Computed values

At the r²SCAN+rVV10 level, tetragonal Ag2MnAlTe4 (I-4) shows a C16 of 0.0 GPa.
At the r2SCAN level, monoclinic CaTi(PO4)2 (C2/c) shows a C11 of 101 GPa, a C12 of 43.5 GPa, a C13 of 33.5 GPa, a C22 of 224 GPa, a C23 of 80.6 GPa and a C33 of 135 GPa.
At the r2SCAN level, orthorhombic KMnO4 (Pnma) shows a C11 of 33.9 GPa, a C12 of 18.9 GPa, a C13 of 13.4 GPa, a C22 of 29.6 GPa, a C23 of 8.9 GPa and a C33 of 43.2 GPa.
At the r2SCAN level, CaC2O4 (C2/m) shows a C44 of 1.4 GPa, a C55 of 8.9 GPa, a C66 of 28.4 GPa, a C15 of -4.1 GPa, a C25 of -2.0 GPa and a C35 of -10.7 GPa.
According to r2SCAN, monoclinic CaP3 (C2/m) has a C11 of 115 GPa, a C12 of 25.1 GPa, a C13 of 30.5 GPa, a C22 of 126 GPa, a C23 of 35.3 GPa and a C33 of 98.8 GPa.
According to r2SCAN, tetragonal ZrRu5Ga4 (P4/mmm) has a C11 of 338 GPa, a C12 of 143 GPa, a C13 of 153 GPa, a C33 of 353 GPa, a C44 of 92.1 GPa and a C66 of 105 GPa.
According to r2SCAN, orthorhombic HoCoC2 (Amm2) has a C44 of 152 GPa, a C55 of 89.8 GPa and a C66 of 90.1 GPa.
According to r2SCAN, hexagonal Ti2Co12P7 (P-6) has a C11 of 390 GPa, a C12 of 173 GPa, a C13 of 155 GPa, a C33 of 347 GPa and a C44 of 120 GPa.